non-crystalline InGaZnO4, O atom (bonded to 3 In and 1 Zn; 2.80 Å from the defect) at an O vacancy holding two H (charge 0; as two H on metals; the missing O was bonded to 2 In, 1 Ga and 1 Zn; nearest metals Ga at 2.1 Å, In at 2.2 Å, Zn at 2.3 Å, In at 2.5 Å and Zn at 3.2 Å) by HSE06 on r2SCAN geometries (remark: such values missed their lab check; a learned potential made the glass) → ¹⁷O NMR quadrupolar coupling parameter C_Q -1.32 MHz
amorphous mixed oxide of indium, gallium and zinc in the atomic proportions 3:1:1, O atom (bonded to 4 In; 3.62 Å from the defect) at an O vacancy (charge +2; the missing O was bonded to 2 In and 1 Ga; nearest metals Ga at 1.9 Å, In at 2.2 Å, In at 2.2 Å, In at 3.4 Å and In at 3.8 Å) by HSE06 on r2SCAN geometries (remark: such values missed their lab check; a learned potential made the glass; includes a lasting rearrangement of the glass) → ¹⁷O NMR quadrupolar coupling parameter C_Q 3.05 MHz